Computed values

amorphous Si2N2O slab bearing NH2 (1.7 nm⁻²), OH (3.4 nm⁻²) and NH (3.4 nm⁻²), reaction O-H* + GeCl4 → O-GeCl3* + HCl, 1.18 nm² cell, gas at 10 Pa / transition-state theory on HSE06-D3(BJ)//r2SCAN+rVV10 (remark: r2SCAN+rVV10 missed its lab check on sticking probabilities; includes a surface proton's move; its edge-sharing tetrahedra may be unusually reactive; one patch of a glass that a learned potential made; the adsorbed by-product has given its proton to another atom; the slab has a lower form; with estimated vibrations) / log10 of the net rate per site in s⁻¹ at 150 °C, ignoring competing reactions: -1.5 / log10 of the net rate per site in s⁻¹ at 250 °C, ignoring competing reactions: -1.4 / log10 of the net rate per site in s⁻¹ at 350 °C, ignoring competing reactions: -1.3 / log10 of the net rate per site in s⁻¹ at 450 °C, ignoring competing reactions: -1.3
In-Ga-O in the amorphous phase (In:Ga at. ratio 3:1), In atom (bonded to 4 O; 2.60 Å from the defect) at interstitial H (charge -1; as a hydroxyl; nearest metals In at 2.6 Å, In at 2.8 Å, In at 2.8 Å, In at 2.9 Å and Ga at 3.0 Å) / HSE06 on r2SCAN geometries (remark: such values missed their lab check, which had only other elements; a learned potential made the glass; the structure isn't a minimum in HSE06; it may ionize in a larger cell; metals trap two of the electrons, and in HSE06 such forms are almost never as stable as charge +1; includes a lasting rearrangement of the glass) / QCC C_Q for In-115: -274 MHz
interstitial C at the coherent interface of C54 TiSi2(001) with O-terminated α-quartz SiO2(0001), most stable interstitial site, one solute atom per 0.59 nm², matched at 1:1 surface cells, rotated by 0.1°, SiO2 strained by -2.9% and -3.4%, with a the shortest axis and c the longest / r2SCAN (remark: not checked against measurements; an idealized interface, with no sites tried inside the SiO2) / segregation energy, E_seg, with the solute at an interstitial site in bulk TiSi2 as reference (negative for attraction): -1.94 eV
Si-N bond breaking by HF + H3O⁺ (aqueous, SiO_xN_y cluster model Si(OSiH3)2(OH)-NHSiH3), 3 further explicit waters, etchant at 1 mol/L, its parts already together, associative path / LC-ωPBE-D3(BJ)/SMD//B3LYP-D4 (remark: this method missed its lab check) / G_rel of the reactant complex (RC) at 25 °C, with the infinitely separated reactants set to zero: 17.4 kJ mol⁻¹ / ΔG at 25 °C from the separated reactants to the first transition state (Si–F bond formation with hydrogen transfer): 32.1 kJ mol⁻¹ / free energy ΔG of the reaction intermediate referenced to infinitely separated reactants (adduct, 25 °C): -13.1 kJ mol⁻¹ / ΔG‡(TS2) with respect to the separated reactants for Si–N bond scission at 25 °C: 11.3 kJ mol⁻¹ / relative Gibbs energy of the post-reaction complex (25 °C, separated reactants as zero): -52.8 kJ mol⁻¹
cyclo[CCHCH(O)CHCHCH]_ad → CHCCHCHCHCHO_ad on the (0001) surface of Ru / rev-vdW-DF2 (remark: this method missed its lab check) / intrinsic activation energy of the surface step, from the adsorbed reactant: 0.85 eV
transition state of the gas-phase silylation CoCp(CO)2 + SiH4 → Co(SiH3)(CO)2 + CpH, triplet path / ωB97X-D3(BJ) / interatomic distance R(H-C) of the incipient bond: 1.47 Å / Mayer bond index for the forming H-C bond: 0.38
Ta(NMe2)5 adsorbed on bare Si(100), with buckled dimers (p(2×2)), coverage 0.85 per nm², reacted: split into TaC6H18N3 (on Si) and 2 × C2H6N (on Si), 2 Ta-N bonds opened / RPBE-D3//r2SCAN+rVV10 (remark: the same calculation in r2SCAN+rVV10 missed its lab check; other products may be lower) / reactive adsorption energy E_ads vs. gas-phase adsorbate (more negative = stronger binding): -3.06 eV
gas-phase dissociative electron attachment e⁻ + Ru(allyl)(CO) → Ru(CO)⁻ + allyl / CCSD(T)//ωB97X-D3(BJ) (remark: not checked against measurements; some of this molecule's thresholds have a large triples correction; spin-contaminated) / thermochemical threshold at 0 K: 1.68 eV
reaction AlH(dmap)* → AlH* + dmap* on Al/Ni-terminated NiAl(110), dmap: 1-dimethylamino-2-propoxide / RPBE//rev-vdW-DF2 / intrinsic activation energy of the surface step, from the adsorbed reactant: 1.66 eV
amorphous In-Ga-Zn oxide (In:Ga:Zn = 5:1:6), O atom (bonded to 2 In and 1 Zn; 2.68 Å from the defect) at interstitial H (charge -1; as a hydroxyl; nearest metals In at 2.6 Å, Zn at 2.6 Å, In at 2.7 Å, Zn at 2.7 Å and In at 2.8 Å) / HSE06 on r2SCAN geometries (remark: such values missed their lab check; a learned potential made the glass; the structure isn't a minimum in HSE06; it may ionize in a larger cell; metals trap two of the electrons, and in HSE06 such forms are almost never as stable as charge +1) / ¹⁷O quadrupole coupling constant (C_Q): 5.31 MHz
polar orthorhombic (Pca21) ZrO2 with Sr on 3.12% of the cation sites and compensating vacancies on 1.56% of the O sites, (111) film at +3% biaxial strain, one quasi-random Zr31SrO63 cell, single domain, axis 1 the long one and 3 along the polarization as counted from fluorite / r2SCAN+rVV10 (remark: not checked against measurements) / piezoelectric stress constant e33: -1.53 C/m2 / piezoelectric stress constant e31: -2.24 C/m2 / piezoelectric stress constant e32: -2.85 C/m2 / piezoelectric stress constant e15: -0.22 C/m2 / piezoelectric stress constant e24: 1.01 C/m2
gaseous W(NtBu)(NMe2), name: (tert-butylimido)(dimethylamido)tungsten / r2SCAN-D4//ωB97X-D3(BJ) (remark: not checked against measurements; a ground state's spin is unsure) / IP_vert: 6.71 eV / adiabatic ionization potential: 6.06 eV / vertical electron affinity EA_v: 0.72 eV / adiabatic electron affinity (EA_a): 0.79 eV / anion VDE: 0.83 eV
amorphous In-Ga-Zn oxide (In:Ga:Zn = 1:3:6), In atom (bonded to 6 O; 3.57 Å from the defect) at interstitial H (charge -1; as H on metal; nearest metals Ga at 1.6 Å, Zn at 2.0 Å, Zn at 2.1 Å, Zn at 3.2 Å and Zn at 3.3 Å) / HSE06 on r2SCAN geometries (remark: such values missed their lab check, which had only other elements; a learned potential made the glass; usually not the lowest form at this charge) / QCC C_Q for In-115: 342 MHz
amorphous In-Ga-Zn oxide (In:Ga:Zn = 2:1:3), O atom (bonded to 1 Ga and 2 Zn; 2.95 Å from the defect) at an O vacancy holding two H (charge 0; as two H on metals; the missing O was bonded to 1 In, 1 Ga and 2 Zn; nearest metals Ga at 1.9 Å, Zn at 2.1 Å, Zn at 2.1 Å, In at 2.4 Å and Zn at 3.3 Å) / LAK on r2SCAN geometries (remark: such values missed their lab check; a learned potential made the glass) / ¹⁷O quadrupole coupling constant (C_Q): -3.42 MHz
diamond-cubic Ge, V_Ge center, in its lowest form at each charge / DD-r2SCAN (remark: the spin is unsure) / lowest principal value of the force dipole tensor at defect charge q = -2, Fermi level at the top of the valence band (positive when it dilates the crystal): -10.5 eV / intermediate principal double-force moment of the defect (elastic dipole, positive = expansive), charge -2, Fermi level at the top of the valence band: -10.5 eV / largest elastic dipole eigenvalue at charge -2, Fermi energy at the valence-band maximum (positive if the lattice expands): -3.2 eV
the gas-phase ligand exchange TiI4 + Al(CH3)3 → Ti(CH3)I3 + Al(CH3)2I / ωB97M-V//ωB97X-D3(BJ) (remark: not checked against measurements) / heat of reaction ΔH at 298 K: -17.4 kJ mol⁻¹ / Gibbs free energy change for the reaction at 100 °C and 1 bar: -27.6 kJ mol⁻¹ / Gibbs free energy change for the reaction at 200 °C and 1 bar: -31.4 kJ mol⁻¹ / Gibbs free energy change for the reaction at 300 °C and 1 bar: -35.3 kJ mol⁻¹ / Gibbs free energy change for the reaction at 400 °C and 1 bar: -39.4 kJ mol⁻¹
oxidation of Si(OH)3–SnH3 (SiGeSn model cluster) at the Si–Sn bond by CH3COOOH(aq), 3 further explicit waters, etchant at 1 mol/L, an alternative to the lowest path found, one-step oxidation / r2SCAN-D4/SMD//B3LYP-D4 (remark: this method missed its lab check) / Δ‡G at 25 °C (greatest increase from the reactants or any preceding local minimum): 83.7 kJ mol⁻¹
free pair of neutral bromine and xenon atoms, lowest electronic state found, head-on collision, by centre-of-mass energy / scalar-relativistic CCSD(T) (remark: not checked against measurements) / distance of closest approach r_0 at E = 1 eV: 2.512 Å / distance of closest approach r_0 at E = 3 eV: 2.235 Å / distance of closest approach r_0 at E = 10 eV: 1.900 Å / distance of closest approach r_0 at E = 30 eV: 1.575 Å / distance of closest approach r_0 at E = 100 eV: 1.238 Å / distance of closest approach r_0 at E = 300 eV: 0.947 Å
TiN(111), with a full layer of O in the places of the next N, and H on one O in three versus methylated amorphous SiO2 (a model of SiOCH), with 2.8 Si-CH3 and 1.4 OH per nm², initial uptake of bis(ethylcyclopentadienyl)ruthenium after the inhibitor bis(dimethylamino)dimethylsilane (100 Pa; a layer with a one-molecule gap in each cell wherever it stays, which leaves SiOCH with none), precursor at 10 Pa / transition-state theory on r2SCAN+rVV10 (no better than guessing on published processes) (remark: this method missed its lab check on sticking probabilities; first steps on ideal surfaces, not a film's selectivity; one patch of a glass that a learned potential made; the limits are for a further step that takes 1 s or no time; the slab may have a lower form; this approach missed its lab check on selectivity; uptake on SiOCH may be too high; uptake on oxidised TiN is rough) / lower limit of log10(uptake rate on oxidized TiN / uptake rate on SiOCH) at 150 °C: 2.2 / upper limit of the common logarithm of the ratio of the uptake rate on oxidized TiN to that on SiOCH at 150 °C: 22.8
MgAl2O4 spinel, Cr_i center, in the growth that favours it most, with chemical potentials relative to the elements of 0 eV for Cr / r2SCAN with HSE06 band edges (remark: a lower state may be missing; the defect may not keep this charge in a larger cell; an unsure finite-size correction; not checked against measurements) / energy of formation for net charge +5 with the electron chemical potential at the VBM: -6.97 eV
dissociation of adsorbed SiCl2OCH(CH3)2 into SiClOCH(CH3)2* and Cl* on Si-terminated C54 TiSi2(111) / optB88-vdW//rev-vdW-DF2 (remark: not checked against measurements) / energy of reaction with all species adsorbed separately: 0.38 eV
gas-phase reaction [InH2(OH)]2 → 2 InH2(OH) / a collision-limit estimate on CCSD(T)//PBE0-D3(BJ) (remark: not checked against measurements) / common logarithm of an upper bound on the high-pressure-limit rate constant in s⁻¹ at 200 °C: -3.6 / common logarithm of an upper bound on the high-pressure-limit rate constant in s⁻¹ at 300 °C: 0.2 / common logarithm of an upper bound on the high-pressure-limit rate constant in s⁻¹ at 400 °C: 2.9
amorphous Ga-Zn oxide (Ga:Zn = 1:2), Zn atom (neighbours O at 2.04, 2.05, 2.07, 2.19 and 2.20 Å; nearest metal Ga at 2.84 Å; 4.2 Å from the defect) at an O vacancy (charge +1; the missing O was bonded to 2 Ga and 2 Zn; nearest metals Zn at 1.7 Å, Ga at 1.8 Å, Ga at 2.2 Å, Zn at 2.9 Å and Ga at 3.6 Å) / HSE06 on r2SCAN geometries (remark: a learned potential made the glass; this form is never the stable one in HSE06) / N_s↑ − N_s↓ in the atom's PAW sphere: 0.003 electrons / p contribution to the atom's net spin in its projector augmented-wave (PAW) sphere: 0.000 electrons / spin-up minus spin-down d occupation in the atom's PAW sphere: 0.001 electrons
CH3CH2CH2 on the Al-terminated (110) surface of Al3Ta / RPBE//rev-vdW-DF2 (remark: the same calculation in rev-vdW-DF2 missed its lab check) / ΔE_f [CH4(g)/H2(g) reference]: 2.35 eV
SiMe3(OMe) adsorbed on fluorinated α-Al2O3(0001), with 15.3 bridging F per nm², coverage 0.73 per nm², intact / r2SCAN+rVV10 (remark: not checked against measurements) / E_ads (negative for stable adsorption): -0.42 eV
rhombohedral LiTaO3 [#161], LiNbO3-type structure, in shear on (01-12) along [01-1-1], other stresses relaxed / r2SCAN / shear component of the Cauchy stress at an imposed shear strain of 1.4%: 1.20 GPa / shear component of the Cauchy stress at an imposed shear strain of 3.5%: 2.97 GPa / shear component of the Cauchy stress at an imposed shear strain of 7%: 5.76 GPa / shear component of the Cauchy stress at an imposed shear strain of 10.5%: 8.32 GPa / shear component of the Cauchy stress at an imposed shear strain of 12.2%: 9.55 GPa / shear component of the Cauchy stress at an imposed shear strain of 14%: 10.6 GPa
CH* → C* + H* on Ir(211) / RPBE//rev-vdW-DF2 / intrinsic activation energy of the surface step, from the adsorbed reactant: 0.99 eV
dangling orbital on indium coordinated by two P and one O in the vicinity of the interface that Al2O3 forms with the In-terminated (001) surface of InP, 0.5 Å into the InP from interface 1, the upper cation-terminated (001) face of InP against Al2O3, total charge 0, reaction: In• + H2 → In-H + H / r2SCAN + harmonic transition-state theory (remark: one path at one site in one model; the released atom ends up bonded, not free; only H's modes are counted; no tunnelling; not checked against measurements) / KIE (k_H/k_D) of the forward reaction at 125 °C: 3.9 / KIE (k_H/k_D) of the forward reaction at 400 °C: 2.7
C2H6 adsorbed on fluorinated wurtzite ZnO(10-10), with 11.9 F per nm², coverage 0.75 per nm², intact / r2SCAN+rVV10 (remark: the surface is metastable, as it has a lower form) / shortest nonbonded distance from H of the adsorbed species to Zn of the substrate surface: 2.77 Å / largest change in carbon-hydrogen bond length on adsorption: 0.002 Å / largest Δd(C-C) on adsorption: -0.001 Å
gaseous As(OMe)3, name: trimethoxyarsine / ωB97M-V without VV10//ωB97X-D3(BJ) / dipole moment: 1.41 D
amorphous In-Ga oxide (In:Ga = 2:1), In atom (neighbours O at 2.06, 2.12 and 2.12 Å; nearest metal In at 3.26 Å; 3.37 Å from the defect) with the most spin in its sphere at an O vacancy holding one H (charge 0; as H on metal; the missing O was bonded to 2 In and 1 Ga; nearest metals Ga at 1.9 Å, In at 2.2 Å, In at 2.3 Å, In at 3.4 Å and In at 3.5 Å) / HSE06 on r2SCAN geometries (remark: a learned potential made the glass; this form is never the stable one in HSE06) / N_s↑ − N_s↓ in the atom's PAW sphere: 0.194 electrons / p contribution to the atom's net spin in its projector augmented-wave (PAW) sphere: 0.090 electrons / spin-up minus spin-down d occupation in the atom's PAW sphere: 0.007 electrons
Zn on Hf's site near the interface of amorphous HfO2 on amorphous In3GaZn2O8, 5.8 Å into the amorphous HfO2 from interface 2, at a site bonded to 6 O / HSE06 (remark: one site in one model; this method missed its lab check; includes rebonding) / mass-weighted distortion ΔQ (0/-2): 10.7 amu^½ Å